At the HSEsol level, neutral antisite selenium on the sulfur sublattice (Se_S) (site 2 of 5) in a sheet of Hf2TiS5Se (calculated in a cell of 27 atoms) shows a CBM depth below vacuum of 5.22 eV. At the BEEF-vdW level, Y6Ga2Al (P-62m) (remark: doubtful: it includes the strain energy of another functional's geometry) shows a ΔH_f of -0.35 eV per atom. According to r²SCAN+rVV10, iron replacing chromium (Fe_Cr) in Cr6AlP (Pm-3) (1-in-24 replacement) has a density of states N(E) averaged over approximately E_F ± 0.4 eV of 0.705 states/eV per atom. According to DFT-LDA, the neutral strontium vacancy (V_Sr) (11-fold site) in Sr6SiSn2 (P31m) (27-atom simulation cell, with respect to the elemental phases) (remark: doubtful: it includes the strain energy of another functional's geometry) has a formation energy of 1.99 eV. According to DFT (PBEsol), a (10-11)-oriented surface of La4Ga2Al (R-3m) (13.3 Å thick layer) has a surface energy per unit area of 0.96 J m⁻². At the DFT (PBEsol) level, a (100)-oriented surface of HfCoPt2 (I4/mmm) (3.9 Å thick layer) shows a density of states N(E) averaged over approximately E_F ± 0.2 eV of 0.896 states/eV per atom, a spin polarisation in the vicinity of the Fermi level of -30.65 % and a maximum local spin moment of 1.383 μB. According to HSE12s, BeCu2SnTe4 (I-4) has a calculated maximum gap around the Fermi energy of 1.038 eV and a calculated E_LUMO − E_HOMO of 1.038 eV. According to DFT (PBEsol), barium replacing strontium (Ba_Sr) in SrY3Zn4 (P4/mmm) (1-in-4 replacement) has a substitution energy of 0.40 eV. At the r²SCAN+rVV10 level, antimony replacing tellurium (Sb_Te) (site 2 of 4) in Mo3VTe8 (Pmm2) (1-in-16 replacement) shows a density of states N(E) averaged over approximately E_F ± 0.4 eV of 0.455 states/eV per atom, a spin polarisation in the vicinity of the Fermi level of -9.34 %, a net spin magnetic moment per cell of 1.471 μB and a maximum local spin moment of 1.301 μB. According to PET-OMat-S (machine-learned potential), Sn3HgMg4S6Te2 (I4mm) has a mean atomic volume of 25.2 Å³/atom. At the r2SCAN meta-GGA level, Li3Lu3Se5S (Cm) shows a mean atomic volume of 21.7 Å³/atom. According to r²SCAN+D3(BJ), bismuth replacing tellurium (Bi_Te) (site 4 of 4) in HfSnTe4 (Cmc21) (1-in-24 replacement) has a cell parameter a of 4.031 angstrom, a cell length b of 16.45 angstrom, a cell length c of 11.44 angstrom, a ⟨d_NN⟩ (dopant site, 3-fold coordination) of 3.018 angstrom and a volume change per atom of -0.536 %.